DFT results

Al(CH2CHCH2)(C2H5)2 adsorbed on Al-terminated NiAl(100) | detailed balance with unit sticking on r²SCAN+rVV10//rev-vdW-DF2 (remark: the same calculation in rev-vdW-DF2 missed its lab check on binding energies; some starts fell apart, so it may be short-lived) | common logarithm of the desorption rate coefficient k<sub>des</sub> in s⁻¹ at 200 °C: -11.4 | common logarithm of the desorption rate coefficient k<sub>des</sub> in s⁻¹ at 300 °C: -5.9 | common logarithm of the desorption rate coefficient k<sub>des</sub> in s⁻¹ at 400 °C: -2.1
Al(C2H5)Cl2 adsorbed on Al/Cu-terminated η2-CuAl(001) (axes b < c < a) | detailed balance with unit sticking on rev-vdW-DF2 (remark: this method missed its lab check on binding energies) | common logarithm of the desorption rate coefficient k<sub>des</sub> in s⁻¹ at 200 °C: -4.3 | common logarithm of the desorption rate coefficient k<sub>des</sub> in s⁻¹ at 300 °C: -0.5 | common logarithm of the desorption rate coefficient k<sub>des</sub> in s⁻¹ at 400 °C: 2.1
cyclo[CH<sub>2</sub>CH<sub>2</sub>CH<sub>2</sub>CH<sub>2</sub>CH<sub>2</sub>]* on Pt(111) | detailed balance with unit sticking on r²SCAN+rVV10//rev-vdW-DF2 (remark: the same calculation in rev-vdW-DF2 missed its lab check on binding energies) | common logarithm of the desorption rate coefficient k<sub>des</sub> in s⁻¹ at 200 °C: 7.6 | common logarithm of the desorption rate coefficient k<sub>des</sub> in s⁻¹ at 300 °C: 9.0 | common logarithm of the desorption rate coefficient k<sub>des</sub> in s⁻¹ at 400 °C: 10.0
AlH<sub>2</sub>(CH<sub>3</sub>) at Al-terminated ZrAl<sub>3</sub>(110) (D0₂₃ phase) | detailed balance with unit sticking on r²SCAN+rVV10//rev-vdW-DF2 (remark: the same calculation in rev-vdW-DF2 missed its lab check on binding energies) | common logarithm of the desorption rate coefficient k<sub>des</sub> in s⁻¹ at 200 °C: -7.9 | common logarithm of the desorption rate coefficient k<sub>des</sub> in s⁻¹ at 300 °C: -3.5 | common logarithm of the desorption rate coefficient k<sub>des</sub> in s⁻¹ at 400 °C: -0.4